Calculated properties

Calculations on BiCrF6 (R-3) with r2SCAN+U (remark: has imaginary modes) yield a largest imaginary phonon frequency of -25 1/cm, a maximum phonon wavenumber of 629 1/cm and a maximum ω_LO(Γ) of 620 1/cm.
Calculations on SrLaAuSeS2 (Cmcm, No. 63) with r2SCAN+rVV10 (remark: has imaginary modes) yield a largest imaginary phonon frequency of -26 1/cm, a maximum phonon wavenumber of 277 1/cm and a maximum ω_LO(Γ) of 272 1/cm.
With r2SCAN meta-GGA, we obtain for MgTiMoO6 (P4_2nm, No. 102) (remark: has imaginary modes) a largest imaginary phonon frequency of -187 1/cm and a maximum phonon wavenumber of 865 1/cm.
With r2SCAN+rVV10, we obtain for RbBaTaS4 (Pnma, No. 62) (remark: has imaginary modes) a largest imaginary phonon frequency of -18 1/cm, a maximum phonon wavenumber of 476 1/cm and a maximum ω_LO(Γ) of 476 1/cm.
With r2SCAN meta-GGA, we obtain for TlCu2O2(SeO4)2 (C2/m) (remark: has imaginary modes) a largest imaginary phonon frequency of -239 1/cm.
Calculations on SrY2F8 (C2/m, No. 12) with r2SCAN meta-GGA (remark: has imaginary modes) yield a largest imaginary phonon frequency of -50 1/cm, a maximum phonon wavenumber of 521 1/cm and a maximum ω_LO(Γ) of 521 1/cm.
With r2SCAN meta-GGA, we obtain for SrCaCuF6 (P-31c) (remark: has imaginary modes) a largest imaginary phonon frequency of -97 1/cm, a maximum phonon wavenumber of 524 1/cm and a maximum ω_LO(Γ) of 524 1/cm.
With r2SCAN meta-GGA, we obtain for Ba3La2MoO9 (P-3m1, No. 164) (remark: has imaginary modes) a largest imaginary phonon frequency of -159 1/cm and a maximum phonon wavenumber of 814 1/cm.
With r2SCAN meta-GGA, we obtain for ZrCo3B2 (P6/mmm, No. 191) (remark: has imaginary modes) a largest imaginary phonon frequency of -90 1/cm and a maximum phonon wavenumber of 735 1/cm.
Calculations on K2Au2P2Se6 (C2/m, No. 12) with r2SCAN+rVV10 (remark: has imaginary modes) yield a largest imaginary phonon frequency of -9 1/cm and a maximum phonon wavenumber of 511 1/cm.
Calculations on C4H6FO6Tb (C2/m) with r2SCAN+rVV10 (remark: has imaginary modes) yield a largest imaginary phonon frequency of -130 1/cm, a maximum phonon wavenumber of 3538 1/cm and a maximum ω_LO(Γ) of 3538 1/cm.
With r2SCAN+U, we obtain for MgCrO(PO4) (C2/c, No. 15) (remark: has imaginary modes) a largest imaginary phonon frequency of -89 1/cm, a maximum phonon wavenumber of 1136 1/cm and a maximum ω_LO(Γ) of 1136 1/cm.
Calculations on RbLi7Si2O8 (C2/m, No. 12) with r2SCAN meta-GGA (remark: has imaginary modes) yield a largest imaginary phonon frequency of -59 1/cm, a maximum phonon wavenumber of 1006 1/cm and a maximum ω_LO(Γ) of 1006 1/cm.
With r2SCAN+rVV10, we obtain for SrSb2F12 (C2, No. 5) (remark: has imaginary modes) a largest imaginary phonon frequency of -21 1/cm, a maximum phonon wavenumber of 720 1/cm and a maximum ω_LO(Γ) of 719 1/cm.
With r2SCAN meta-GGA, we obtain for Y3Ga5SnO14 (P321, No. 150) (remark: has imaginary modes) a largest imaginary phonon frequency of -60 1/cm and a maximum phonon wavenumber of 759 1/cm.
Calculations on SnV2O6 (C2/m, No. 12) with r2SCAN meta-GGA (remark: has imaginary modes) yield a largest imaginary phonon frequency of -298 1/cm.